Simulation summary

ZB gallium arsenide, Sn dopant on an As site, charge 0, spin 1/2, about C1 symmetry, nucleus: As with 4 Ga at 2.43 to 2.46 Å, 4.09 Å from the atom with the most spin / PBEsol on HSE06 geometries (remark: probably depends on the cell's size; sensitive to the k-mesh) / arsenic-75 quadrupolar coupling constant C<sub>Q</sub> 8.00 MHz / atomic spin population (Voronoi partitioning) 0.022 electrons